First-principles data

wurtzite ZnO (P63mc), N on O's site next to a vacancy of Zn, charge -2, Cs symmetry | r²SCAN | mean separation of the defect's nitrogen atom from 3 neighbouring zinc atoms: 1.901 Å | total spin moment m_spin: 1 μB